Calculated properties

[DFT (PBEsol)] CuAlSTe [I2₁2₁2₁, No. 24]: lowest zone-center optical phonon frequency (negative if imaginary) = 54.50 1/cm
[DFT (PBEsol)] BaMo₂O₄ [I4₁/amd, No. 141], at the lattice parameters of CaMo₂O₄: lowest zone-center optical phonon frequency (negative if imaginary) = -332.4 1/cm